First-principles data

[rev-vdW-DF2] the reaction Ru(C6H6)(chd)* → Ru(cyclo[CCHCHCHCHCH])(chd)* + H* on Ru(0001) precovered with 3.8 CO per nm², 1.59 nm² cell, chd: 1,3-cyclohexadiene (remark: this method missed its lab check on clean surfaces' barriers): intrinsic activation energy of the surface step, from the adsorbed reactant = 0.92 eV, E_TS − E(separately adsorbed products) = 3.24 eV
[optB88-vdW//rev-vdW-DF2] the reaction CCCHCHCC* → CCHCHCC* + C* on Mo(111) (remark: the same calculation in rev-vdW-DF2 missed its lab check): intrinsic activation energy of the surface step, from the adsorbed reactant = 1.10 eV